Calculated properties

Task: estimate the r2SCAN+rVV10 result for a C atom (in a molecule with no bond to the surface; bonded to 2 H and 2 C; 0.4 Å below the adsorbate-free surface's top heavy atom) of intact adsorbed BuSH on amorphous SiO2 with 4.1 OH per nm² (coverage 0.69 per nm²) (remark: one small patch, and a learned potential made the glass; the surface is metastable, as it has a lower form).
Answer: bond distance R(C–H) 1.10 Å and C–C bond length 1.52 Å